Within rev-vdW-DF2, substitutional As at the Ni site 0.3 Å below the Ni/Si-terminated NiSi(111) surface (lattice constants ordered b < a < c, arsenic displaced from the site upon relaxation) (remark: this method missed its lab check on pure metals; reference state: metastable, as a structure with a displaced host atom lies over 1 eV lower) is found to have a ΔE_seg (this site minus the equivalent site at 4.0 Å depth) of -2.84 eV. the gas-phase dissociative ionization e⁻ + InBr3(py) → InBr3 + pyridine⁺ + 2 e⁻ (py: pyridine) was studied in r2SCAN-D4//ωB97X-D3(BJ) (remark: not checked against measurements), where its thermochemical onset at 0 K equals 10.14 eV. the reaction CH2CH* → CH2C* + H* on Si-terminated MnP-type RhSi(011) (axes b < a < c) was studied in rev-vdW-DF2 (remark: not checked against measurements), where its reaction energy with each species adsorbed separately equals 0.53 eV. InP (F-43m) with Ge on 6.25% of the P sites (1.2×10²¹ cm⁻³) (periodic array of neutral dopants, at the undoped r2SCAN+rVV10 lattice, no spin-orbit coupling) was studied in HSE06 on r2SCAN geometries (remark: not checked against measurements), where its free holes per dopant equals 1 and its calculated E_g (undoped host) equals 1.393 eV. Within transition-state theory on r2SCAN+rVV10, H2 adsorbed on a full inhibitor layer of 3-hexyne (bound by hexyne → C6H9* + ½ H2; 3.3 per nm²) on clean Mo(110) surface (1.54 nm² periodic slab, gas held at 10 Pa) (remark: this method missed its lab check on layers' densities and losses; the reference surface relaxed to a lower form) is found to have a base-10 logarithm of the equilibrium fractional coverage of the intact adsorbate at 250 °C, without reactions of -8.8. Within r2SCAN+rVV10, a free-standing (111) film of 5 cation layers cut from cubic (Fm-3m) HfO2 (with 4 H2O taken up on each face per 44 Å² cell) (remark: not checked against measurements; the film left that phase as it relaxed, and what it became depends on the search; some molecules are loosely bound and turn easily; sensitive to the arrangement of H) is found to have a separation of cation layers 1 and 2 (layer 1 at the face with the higher vacuum level) of 3.110 angstrom, a separation of cation layers 2 and 3 (layer 1 at the face with the higher vacuum level) of 3.126 angstrom, a separation of cation layers 3 and 4 (layer 1 at the face with the higher vacuum level) of 3.127 angstrom and a separation of cation layers 4 and 5 (layer 1 at the face with the higher vacuum level) of 3.109 angstrom. Within B3LYP-D4/C-PCM with no outer waters, [NbO(O2)(OH)(H2O)3](aq) (distorted pentagonal bipyramidal, singlet, ligand bound by 2 O; ligand, in any protonation state: peroxide) is found to have a shortest Nb–O(ligand) bond length of 1.999 angstrom, a longest bond length from Nb to the ligand's O of 2.005 Å, a length of the terminal Nb–oxo bond of 1.741 angstrom, a Nb–OH distance of 2.003 angstrom, a shortest Nb–O_w bond distance of 2.228 angstrom and a length of the longest niobium–water bond of 2.470 angstrom. Within hybrid DFT (HSE06), filled Re3B-type V3PN (relaxed using the r2SCAN functional, a the shortest axis and b the longest) is found to have a Fermi velocity averaged over the Fermi surface of 4.27 ×10⁵ m/s. Within CCSD(T)//ωB97X-D3(BJ), the gas-phase dissociative electron attachment e⁻ + As(OMe)2 → As(OMe) + OCH3⁻ (remark: not checked against measurements) is found to have a thermochemical onset at 0 K of 1.52 eV. When TiSi2 (Fddd) is measured, the formation enthalpy is -42.9 kcal/mol, or -0.62 eV/atom (orthorhombic). C54 TiSi2 [Fddd] was studied in r2SCAN+rVV10//rev-vdW-DF2 in VASP, where its ΔE_f equals -0.55 eV per atom. Within r2SCAN with semicore states, an O atom (bonded to 1 In and 3 Zn at 1.96 to 2.13 Å) in amorphous In-Zn mixed oxide with a molar In-to-Zn ratio of 1:3 (defect-free, melt-quenched sample 1) (remark: such values missed their lab check; a learned potential made the glass) is found to have a ¹⁷O quadrupole coupling C_Q (eQV_zz/h) of -3.49 MHz. the formation of Ta(CH3OH)(CH3O)2(NH2)* from Ta(CH3O)3(NH3)* on the N-terminated (10-11) facet of ε-phase TaN was studied in rev-vdW-DF2 (remark: this method missed its lab check; the barrier may be too low, as DFT didn't follow the whole path), where its activation barrier relative to the adsorbed reactant equals 1.31 eV. Within ωB97M(2)//PBE0-D3(BJ), the gas-phase reaction B(OMe)3 + NH3 → B(NH2)(OMe)2 + MeOH (remark: not checked against measurements) is found to have a reaction enthalpy change, ΔH_rxn (298 K) of 36.8 kJ/mol. a pair of neutral S and Hg atoms in vacuum (lowest-energy electronic solution found, head-on encounter, energy as E_CM) was studied in scalar-relativistic ωB97M-V (remark: not checked against measurements), where its internuclear separation at closest approach for E = 1000 eV equals 0.605 angstrom and its internuclear separation at closest approach for E = 3000 eV equals 0.4232 angstrom. Within B2GP-PLYP-D3(BJ)//ωB97X-D3(BJ), gaseous SiH2(OSiH3) (name: dihydrido(siloxo)silicon) (remark: not checked against measurements) is found to have a vertical ionization energy of 8.23 eV, an adiabatic ionization potential of 6.99 eV, a vertical electron affinity of 0.60 eV, an adiabatic electron affinity (AEA) of 1.34 eV and a negative-ion vertical detachment energy of 2.16 eV. a-InGaZnO4 containing one V_O (cooling rate = 270 K/ps) (sample #2, 168 atoms) was studied in HSE06 (relaxed in HSE06) + transition-state theory with r2SCAN prefactors (remark: a learned potential made the glass; not checked against measurements; corrected for the glass's own relaxation), where its defect diffusivity at 100 °C in charge state +2, as log10(D in cm²/s) equals -20.5, its defect diffusivity at 200 °C in charge state +2, as log10(D in cm²/s) equals -15.8, its defect diffusivity at 300 °C in charge state +2, as log10(D in cm²/s) equals -12.9 and its defect diffusivity at 400 °C in charge state +2, as log10(D in cm²/s) equals -11.0. Within rev-vdW-DF2, Co5B16 [Pmma] (remark: not checked against measurements) is found to have a heat of formation at 298 K from harmonic phonons of -0.173 eV per atom. Within DFT (r2SCAN), a single Si self-diffusion hop by the vacancy mechanism in TaSi2 [P6222] (jump vector (0.32, -0.37, 0) in fractional coordinates, jump length 2.83 Å) (remark: not checked against measurements) is found to have an activation barrier for the jump of 0.50 eV. antipolar orthorhombic (Pbca) Hf0.5Zr0.5O2 with Y on 6.25% of the cation sites and compensating vacancies on 1.56% of the O sites (clamped to the polar phase's (001) plane at -1% biaxial strain, in its own lowest orientation, one quasi-random Hf15Zr15Y2O63 cell) was studied in DFT (r2SCAN) (remark: not checked against measurements), where its minimum pseudocubic lattice parameter equals 5.016 angstrom, its intermediate pseudo-cubic cell parameter equals 5.131 angstrom and its pseudocubic long-axis length equals 5.225 angstrom. Within LC-ωPBE, silicon dangling bond with two Si neighbors and one O neighbor, near the interface of a HfO2/SiO2 bilayer on Si(001) (0.5 Å into the Si from interface 4, the lower (001) face of Si against SiO2, total charge 0, reaction: Si• + H2O → Si-OH + H) (remark: one path at one site in one model; the released atom ends up bonded, not free; not checked against measurements) is found to have an E_TS relative to neutral DB + H2O(g) of 0.44 eV and an energy change from the isolated neutral dangling bond and gaseous H2O to the final state of -1.41 eV. CH3O-covered Al/Ir-terminated IrAl(110) (cell cross-section 1.02 nm^2) was studied in RPBE//rev-vdW-DF2 (remark: not checked against measurements), where its ΔE_f per adsorbate at θ = 1.0 nm⁻² (ref. CH4(g), H2O(g), H2(g)) equals 1.14 eV, its ΔE_f per adsorbate at θ = 2.9 nm⁻² (ref. CH4(g), H2O(g), H2(g)) equals 1.14 eV, its ΔE_f per adsorbate at θ = 3.9 nm⁻² (ref. CH4(g), H2O(g), H2(g)) equals 1.21 eV and its ΔE_f per adsorbate at θ = 5.9 nm⁻² (ref. CH4(g), H2O(g), H2(g)) equals 1.27 eV. rock salt Ga0.75Sc0.25N with La on 2.08% of the cation sites (stress-free, one quasi-random Ga35Sc12LaN48 cell) was studied in r2SCAN+rVV10, where its average Bader charge of Ga equals 1.70 e, its average Bader charge of Sc equals 1.92 e, its average Bader charge of La equals 1.80 e and its average Bader charge of N equals -1.76 e. W_Si in Si2ON2 [Cmc21] (under the most favourable growth conditions for the dopant, Δμ_W = 0 eV and Δμ_Si = -1.48 eV relative to the elemental phases) was studied in r2SCAN with HSE06 band edges (remark: an unsure finite-size correction; not checked against measurements), where its defect formation energy ΔH_D,q (q = -3, E_F = E_V) equals 19.23 eV and its defect formation energy ΔH_D,q (q = -4, E_F = E_V) equals 26.70 eV. the gas-phase dissociative ionization e⁻ + InH3(NHMe2) → InH3 + HNMe2⁺ + 2 e⁻ was studied in CCSD(T)//ωB97X-D3(BJ) (remark: not checked against measurements), where its thermochemical onset at 0 K equals 9.25 eV. Within r2SCAN with HSE06 band edges, I_C in 3C-SiC (remark: an unsure finite-size correction) is found to have a charge-state transition level (+3/+2) referenced to the VBM of 1.42 eV, a charge-state transition level (+3/+2) under the CBM of 0.81 eV, a charge-state transition level (+2/+1) referenced to the VBM of 1.77 eV and a charge-state transition level (+2/+1) under the CBM of 0.45 eV. WOBr* → WBr* + O* on W(110) was studied in harmonic transition-state theory on r2SCAN+rVV10//rev-vdW-DF2 (remark: the same calculation in rev-vdW-DF2 missed its lab check on barriers; further bonds break past the saddle), where its log10(k_f/s⁻¹) at 200 °C equals 2.0, its log10(k_f/s⁻¹) at 300 °C equals 3.9, its log10(k_f/s⁻¹) at 400 °C equals 5.1 and its log10 of the reverse rate coefficient in s⁻¹ per surface site at 300 °C, for unit coverages of the reacting species equals 3.5. Within optB88-vdW on rev-vdW-DF2 geometries, an ordered monolayer of the phosphonic acid C6H7O3P (R-PO(OH)2 → RPO3* + H2, R = phenyl) on bare Cu(111) surface (1-molecule cell, 3.64 molecules/nm²) (remark: this kind of calculation missed its lab check; such changes were mostly too negative; noisy by about 0.05 eV) is found to have a coating-induced work function change of -0.77 eV. Within a collision-limit estimate on PBE0-D3(BJ), the gas-phase reaction NHF2 → NF2 + H (remark: not checked against measurements) is found to have an upper bound on log10(k∞/s⁻¹) at 200 °C of -15.5, an upper bound on log10(k∞/s⁻¹) at 300 °C of -9.9 and an upper bound on log10(k∞/s⁻¹) at 400 °C of -6.0. the reaction C2H5* → CH3CH* + H* on Co(0001) was studied in r2SCAN+rVV10//rev-vdW-DF2 (remark: not checked against measurements), where its reaction energy with each species adsorbed separately equals 0.13 eV. Within PBE0-D3(BJ), the gas-phase reaction MoO2(iPr-amd)2 → MoO2(iPr-amd) + iPr-amd (iPr-amd: N,N'-diisopropylacetamidinato) is found to have a shortest Mo-N distance to the leaving group in the reactant geometry of 2.077 angstrom, a longest Mo–N distance to the leaving group in the reactant of 2.326 angstrom, a Σ(Wiberg-Mayer bond orders) to the leaving ligand of 0.88, a sum of Bader atomic charges over the leaving ligand in the reactant of -0.46 e and an unrelaxed electronic dissociation energy of 418 kJ/mol. Within B3LYP-D4/C-PCM, the aqueous silicon nitride etch step in which water breaks the Si-N bond of the model cluster Si(NH2)3-N(SiH3)2 with the help of ethylene diamine (plus 3 explicit H2O, etchant conc. 1 M, proceeding associatively) (remark: this method missed its lab check; probably overstates the barrier, as another protonated group would leave first; ωB97M-V's Si-N barriers are far below those from measured etch rates) is found to have a Gibbs free energy rise ΔG (25 °C, between the two barrier-defining points of ωB97M-V) of 74.8 kJ/mol. a pair of neutral Nb and Bi atoms in vacuum (lowest-energy state found, separate α and β spatial orbitals) was studied in scalar-relativistic r2SCAN, where its spin-squared expectation value ⟨S²⟩ at 0.9 Å equals 0.00, its spin-squared expectation value ⟨S²⟩ at 1 Å equals 0.00, its spin-squared expectation value ⟨S²⟩ at 1.1 Å equals 0.00, its spin-squared expectation value ⟨S²⟩ at 1.2 Å equals 0.00, its spin-squared expectation value ⟨S²⟩ at 1.3 Å equals 2.01 and its spin-squared expectation value ⟨S²⟩ at 1.4 Å equals 2.01.